DFT results

Q: What does harmonic transition-state theory on r2SCAN+rVV10//rev-vdW-DF2 give for the surface reaction HCl* + O* → OH* + Cl* on the Si-terminated tetragonal WSi2(112) surface (remark: the same calculation in rev-vdW-DF2 missed its lab check on barriers; the surface itself rearranges; a lower minimum lies just before the saddle)?
A: The log10 of the forward rate coefficient in s⁻¹ per surface site at 200 °C, for unit coverages of the reactants is 12.0, the log10 of the forward rate coefficient in s⁻¹ per surface site at 300 °C, for unit coverages of the reactants is 11.9 and the log10 of the forward rate coefficient in s⁻¹ per surface site at 400 °C, for unit coverages of the reactants is 11.8.

Q: What does HSE give for an O atom (bonded to 2 Si at 1.63 to 1.64 Å with an angle of 119°; 2.4 Å into the amorphous SiO2 from the SiO2/HfO2 interface nearest the channel's lower face) in a stack of Si(001)/SiO2/HfO2 structure with aluminum incorporated in the gate dielectric (remark: one small model of the interface)?
A: The oxygen partial atomic charge (IAO scheme, ground state) is -0.91 e.

Task: estimate the r2SCAN+rVV10//rev-vdW-DF2 result for scission of surface-bound CH3NC(CH3)(O)NCH3 into surface-bound CH3NC(CH3)O and CH3N on Ru(10-11) (remark: not checked against measurements).
Answer: ΔE_rxn (species adsorbed separately) -1.41 eV

Task: estimate the r²SCAN result for an O atom (bonded to 1 Ga and 3 Zn; 3.16 Å from the defect) at interstitial H (charge -1; as a hydroxyl; nearest metals Zn at 2.4 Å, Zn at 2.5 Å, In at 2.7 Å, In at 2.8 Å and Ga at 3.2 Å) in amorphous InGaZnO4 (cooled at 270 K/ps) (remark: not checked against measurements; a learned potential made the glass; metals trap two of the electrons, and in HSE06 such forms are almost never as stable as charge +1; without the cell's charged background, about 0.2 eV higher per unit of positive charge; with the core hole its sign may differ).
Answer: initial-state oxygen 1s core-electron binding energy minus its mean value in the film without defects -0.25 eV and initial-state contribution to the O 1s binding energy shift, referenced to the same atom with no defect present -0.16 eV

Q: What does PBE0-D3(BJ)//ωB97X-D3(BJ) give for the gas-phase silylation IrCl3 + Si2H6 → Ir(SiH3)Cl2 + SiH3Cl (remark: not checked against measurements; strong spin-orbit coupling is left out)?
A: The ΔH_r(T = 298 K) is -167.8 kJ mol⁻¹.

Q: What does optB88-vdW//r2SCAN+rVV10 give for the reaction C4H10N* → C4H9N + H* at a full inhibitor layer of butylamine (bound by BuNH2 → C4H10N* + ½ H2; 6.1 per nm²) on bare Cu(111) (1.48 nm² cell) (remark: r2SCAN+rVV10 missed its lab check on layers' densities and losses)?
A: The energy barrier to reaction is 1.16 eV, the reaction energy to the adsorbed products is 0.60 eV, the energy of reaction to the separated products is 1.60 eV and the ΔE_des (gaseous product) is 1.00 eV.

Q: What does r²SCAN give for an O atom (bonded to 3 In and 1 Ga; to 3 In without the defect; 3.05 Å from the defect) at interstitial H (charge +1; as a hydroxyl; nearest metals Ga at 2.3 Å, Zn at 2.5 Å, Zn at 2.9 Å, In at 3.0 Å and In at 3.1 Å) in amorphous In-Ga-Zn-O (In:Ga:Zn = 2:2:1) (remark: not checked against measurements; a learned potential made the glass; without the cell's charged background, about 0.2 eV higher per unit of positive charge; with the core hole its sign may differ)?
A: The initial-state oxygen 1s core-electron binding energy minus its mean value in the film without defects is 0.17 eV and the initial-state contribution to the O 1s binding energy shift, referenced to the same atom with no defect present is 0.54 eV.

Task: estimate the r2SCAN with HSE06 band edges result for Sn-site Co in cassiterite (SnO2) (remark: this method missed its lab check on levels).
Answer: E_ZPL (electron capture, initial charge +1) 2.04 eV, structural relaxation energy after a defect of charge +1 captures an electron 0.51 eV, average phonon energy for electron capture in charge state +1 71 meV, lower bound on the Huang–Rhys factor S for electron capture in charge state +1 7.1, classical barrier for nonradiative electron capture in the +1 charge state 1.15 eV and luminescence band width at 300 K for capture of an electron by the defect with charge +1 0.48 eV

Q: What does scalar-relativistic r2SCAN give for the Al + Mo system (two neutral atoms in free space) (lowest-lying electronic state obtained)?
A: The relative energy E_rel of the second-lowest vs. the lowest electronic configuration found at 0.9 Å is 0.97 eV, the relative energy E_rel of the second-lowest vs. the lowest electronic configuration found at 1 Å is 0.81 eV, the relative energy E_rel of the second-lowest vs. the lowest electronic configuration found at 1.1 Å is 0.59 eV, the relative energy E_rel of the second-lowest vs. the lowest electronic configuration found at 1.2 Å is 0.17 eV, the relative energy E_rel of the second-lowest vs. the lowest electronic configuration found at 1.3 Å is 0.87 eV and the relative energy E_rel of the second-lowest vs. the lowest electronic configuration found at 1.8 Å is 0.43 eV.

Task: estimate the HSE06-D3//r2SCAN+rVV10 result for TiCp(OMe)3 adsorbed on hydroxylated α-Al2O3(0001), with 15.3 bridging OH per nm² (adsorbed as the whole molecule, 0.73 per square nanometre) (remark: not checked against measurements).
Answer: adsorption energy (negative if bound) -1.14 eV

Q: What does ωB97M-V//ωB97X-D3(BJ) give for the gas-phase dissociative electron attachment e⁻ + SiHBr3 → SiBr3⁻ + H (remark: not checked against measurements)?
A: The thermochemical onset at 0 K is 0.55 eV.

Q: What does HSE06//r2SCAN+rVV10 give for initially bare Ge(100), with buckled dimers (p(2×2)), after adsorbing 4.7 Cl per nm² (1.28 nm² cell) (remark: r2SCAN+rVV10 missed its lab check on level shifts)?
A: The highest occupied state of the slab's upper half relative to the vacuum level is -6.41 eV and the lowest empty level of the top half of the slab, measured from vacuum is -5.19 eV.

Task: estimate the RPBE//r2SCAN+rVV10 result for a neutral P atom on Si's site in clean Si(001)-2×1 capped by two atomic layers of Ge (2.36 nm² slab cell) (remark: r2SCAN+rVV10 missed its lab check; may include the trapping of the dopant's carrier).
Answer: energy change on moving the atom from the ninth to the third layer, between dimer rows -0.16 eV, segregation energy from layer 9 to layer 3 (beneath a dimer row), negative if favorable -0.55 eV, ΔE_seg (L9 → L4, trough site between dimer rows), <0 favourable -0.15 eV, segregation energy from the ninth to the fourth atomic layer (under a dimer row), negative if favourable -0.34 eV and energy change on moving the atom from the ninth to the sixth layer -0.16 eV

Q: What does r2SCAN molecular dynamics give for one impact of a neutral 25 eV He atom on pristine tungsten (100) surface (incident along the normal, on a line that passes 0.42 Å from W at the top and 1.76 Å from W 1.5 Å below the top, slab at 0 K) (remark: one trajectory, not a mean)?
A: The max. He depth relative to the highest host atom (positive below, negative above) is -0.87 Å, the nearest approach of the impinging particle to any tungsten atom is 1.02 Å and the max. recoil energy (target W atoms) is 1.51 eV.

Q: What does HSE06-D3(BJ)//r2SCAN+rVV10 give for the reaction O-H* + MoO2Cl2 → O-MoO2Cl* + HCl (first ligand exchange) on hydroxylated monoclinic HfO2(-111), with 2.3 terminal OH and 2.3 bridging OH per nm² (1.31 nm² cell) (remark: r2SCAN+rVV10 missed its lab check on barriers; the saddle covers only part of the step)?
A: The activation energy from the adsorbed state is 0.70 eV, the energy of the transition state above the separated reactants is -1.66 eV, the activation energy of the reverse reaction starting from an intermediate is 0.69 eV and the maximum uphill energy along the full pathway through desorption, from any state to any later one is 0.95 eV.

Task: estimate the HSEsol result for interstitial O next to interstitial O in bixbyite In2O3 [Ia-3] (in its lowest form at each charge) (remark: not checked against measurements).
Answer: relaxation volume in charge state +1 with the Fermi level at the valence band maximum 17.2 Å³ and relaxation volume ΔV_rel of the +1 charge state, Fermi energy at the conduction band edge 22.7 Å³